Calculated properties

Compound, System, Theory, Remark, Result
the reactant complex of the gas-phase protolysis AlF3 + CH3CH(CH3)OH → Al(CH3CH(CH3)O)F2 + HF, singlet, ωB97X-D3(BJ), -, entropy relative to the separated reactants at 298 K and 1 bar -162.6 J/(mol K); net charge of the first reactant fragment from Hirshfeld population analysis -0.37 e
reduced-density amorphous InGaZnO4 (ρ = 5.53 g cm⁻³), "O atom (bonded to 2 In, 1 Ga and 1 Zn at 1.90 to 2.25 Å), no defects, quench #7", LAK on r2SCAN geometries, such values missed their lab check; a learned potential made the glass, C_Q(¹⁷O) -2.56 MHz